- FeCoPt5 [R3m], +1.5% uniaxial strain along [0001]: optPBE-vdW computed band gap 0.00 eV